{"compound": "CrVCo4Al2", "space_group": "R-3m", "method": "GGA-PBEsol", "density of electronic states g(E) within roughly 0.2 eV on either side of the Fermi level [states/eV per atom]": 0.587, "DOS spin polarization near EF [%]": 96.78, "maximum site-projected spin moment [μ_B]": 1.858}
{"compound": "Au3Cu4Si", "space_group": "P4/mmm", "system": "P = 9 GPa", "method": "HLE17", "density of electronic states g(E) within roughly 0.2 eV on either side of the Fermi level [states/eV per atom]": 0.246}
{"compound": "MgYCu2", "space_group": "Fm-3m", "method": "r²SCAN", "density of electronic states g(E) within roughly 0.2 eV on either side of the Fermi level [states/eV per atom]": 0.737, "average electron speed at the Fermi level [10⁵ m/s]": 4.854, "Voigt–Reuss–Hill shear modulus [GPa]": 22.72, "aggregate Young's modulus Y (VRH) [GPa]": 61.91, "elastic modulus C11 [GPa]": 109.0, "elastic modulus C12 [GPa]": 58.09}
{"compound": "tungsten dioxide (WO2)", "space_group": "I41/amd", "method": "TASK", "density of electronic states g(E) within roughly 0.2 eV on either side of the Fermi level [states/eV per atom]": 0.264}
{"compound": "YRu2GeP", "space_group": "I4mm", "method": "r²SCAN+rVV10", "density of electronic states g(E) within roughly 0.2 eV on either side of the Fermi level [states/eV per atom]": 0.328}
{"compound": "Co4ZnSi3", "space_group": "R3", "system": "(0001) biaxial strain, ε = -2.4%", "method": "r²SCAN", "density of electronic states g(E) within roughly 0.2 eV on either side of the Fermi level [states/eV per atom]": 0.233, "DOS spin polarization near EF [%]": -18.37, "maximum site-projected spin moment [μ_B]": 0.659, "average in-plane normal stress (+ tensile, − compressive) [GPa]": -11.24}
{"compound": "Ca2MgHg4Ga3", "space_group": "P-4m2", "method": "BLYP", "density of electronic states g(E) within roughly 0.2 eV on either side of the Fermi level [states/eV per atom]": 0.407}
{"compound": "InSn", "space_group": "P-6m2", "method": "GGA-PBEsol", "density of electronic states g(E) within roughly 0.2 eV on either side of the Fermi level [states/eV per atom]": 0.542}
{"compound": "Ta5Ru", "space_group": "C2/m", "system": "-1% biaxial strain in the (001) plane", "method": "BEEF-vdW", "density of electronic states g(E) within roughly 0.2 eV on either side of the Fermi level [states/eV per atom]": 0.722}
{"compound": "Mg3La3Pt2Zn", "space_group": "P-62m", "method": "OFR2", "density of electronic states g(E) within roughly 0.2 eV on either side of the Fermi level [states/eV per atom]": 0.677}
{"compound": "Ga2B2As3Sb", "space_group": "P3m1", "system": "(10-10) biaxial strain, ε = -1%", "method": "LDA", "density of electronic states g(E) within roughly 0.2 eV on either side of the Fermi level [states/eV per atom]": 0.163}
{"compound": "Cu3Sn2Sb", "space_group": "P4/mmm", "method": "WC", "remark": "doubtful", "density of electronic states g(E) within roughly 0.2 eV on either side of the Fermi level [states/eV per atom]": 0.407}
{"compound": "TiWRu3Co3", "space_group": "P-4m2", "system": "(100) biaxial strain, ε = +2%", "method": "r²SCAN", "density of electronic states g(E) within roughly 0.2 eV on either side of the Fermi level [states/eV per atom]": 1.066, "strain energy per atom [meV atom⁻¹]": 9.207, "average in-plane normal stress (+ tensile, − compressive) [GPa]": 5.738}
{"compound": "VCrP", "space_group": "P-62m", "method": "HSE", "density of electronic states g(E) within roughly 0.2 eV on either side of the Fermi level [states/eV per atom]": 0.481}
{"compound": "LaZnGa", "space_group": "Ima2", "method": "r²SCAN", "density of electronic states g(E) within roughly 0.2 eV on either side of the Fermi level [states/eV per atom]": 0.378, "energy per atom referenced to the Imm2 structure [meV atom⁻¹]": 7.45}
{"compound": "ScCr2Ge2", "space_group": "I4/mmm", "method": "GGA-PBEsol", "density of electronic states g(E) within roughly 0.2 eV on either side of the Fermi level [states/eV per atom]": 0.501, "maximum site-projected spin moment [μ_B]": 1.879}